DFT results

SevenNet-l3i5 (machine-learned potential) gives K₂PbCd₂Te₄ (space group C2/m) (uniaxial strain ∥ [100]: -2%) a volume of 36.8 Å³/atom.